[r2SCAN+U] Cd2Co3O8 (space group P-1, no. 2) (remark: the magnetic order is undecided): maximum magnetic moment on an individual atom = 0.97 μ_B, saturation magnetization = 0.08 T, E(lowest non-FM order) − E(FM) = -5 meV per magnetic atom
[r²SCAN] SrCrSiO4 (space group C2/c, no. 15): maximum magnetic moment on an individual atom = 2.97 μ_B, saturation magnetization = 0.00 T, E(lowest non-FM order) − E(FM) = -21 meV per magnetic atom
[r2SCAN+U] V2O3 (space group Pbcn, no. 60) (remark: the magnetic order is undecided): maximum magnetic moment on an individual atom = 1.55 μ_B, saturation magnetization = 0.95 T, E(lowest non-FM order) − E(FM) = -0.1 meV per magnetic atom; vs observed: V2O3 (monoclinic, C2/c): ordered moment 1.2 μB (for V, neutron diffraction)
[r2SCAN+U+rVV10] TiMoI2Cl4 (space group C2): maximum magnetic moment on an individual atom = 2.19 μ_B, saturation magnetization = 0.00 T
[r²SCAN] KFe2AsO5 (space group R3, no. 146) (remark: the magnetic order is undecided): maximum magnetic moment on an individual atom = 3.89 μ_B, saturation magnetization = 0.00 T, E(lowest non-FM order) − E(FM) = -224 meV per magnetic atom
[GGA-PBE] Na2Mn2S3 (space group P21/m, no. 11): maximum magnetic moment on an individual atom = 3.39 μ_B, saturation magnetization = 0.00 T, E(lowest non-FM order) − E(FM) = -551 meV per magnetic atom
[r²SCAN] BaAcMnFeO6 (space group F-43m): maximum magnetic moment on an individual atom = 3.79 μ_B, saturation magnetization = 0.76 T, E(lowest non-FM order) − E(FM) = 10 meV per magnetic atom
[r2SCAN+U] FeSeO4 (space group Cmcm, no. 63): maximum magnetic moment on an individual atom = 3.45 μ_B, saturation magnetization = 0.00 T, E(lowest non-FM order) − E(FM) = -11 meV per magnetic atom
[r2SCAN+U+rVV10] WTcCl6 (space group P-31m, no. 162): maximum magnetic moment on an individual atom = 1.87 μ_B, saturation magnetization = 0.00 T, E(lowest non-FM order) − E(FM) = -55 meV per magnetic atom
[r²SCAN] Ra4Cu3TeO12 (space group C2/m): maximum magnetic moment on an individual atom = 0.93 μ_B, saturation magnetization = 0.00 T, E(lowest non-FM order) − E(FM) = -3 meV per magnetic atom
[r²SCAN] Co2(PO4)F (space group I41/amd, no. 141): maximum magnetic moment on an individual atom = 2.58 μ_B, saturation magnetization = 0.00 T, E(lowest non-FM order) − E(FM) = -20 meV per magnetic atom
[r2SCAN+U] LiAlVF6 (space group P-31c, no. 163): maximum magnetic moment on an individual atom = 2.29 μ_B, saturation magnetization = 0.00 T, E(lowest non-FM order) − E(FM) = -0.7 meV per magnetic atom